DFT results

| Formula | Space group | Method | Energy per atom referenced to form 1 in space group P63mc [meV per atom] |
|---|---|---|---|
| 3C-SiC | F-43m | DFT-PBEsol | 1.31 |
| ZnS | P63/mmc | PET-MAD-S 1.6 (machine-learned potential) | 326.3 |